First-principles data

Calculations on the (010) surface of Mn2TiSe4 (Cm) (3.5 Å film) with HSE06 yield a net spin moment of 1.4 μB per atom. With vdW-DF, we obtain for divanadium trioxide (V2O3) (R-3) a net spin moment of 0.2 μB per atom.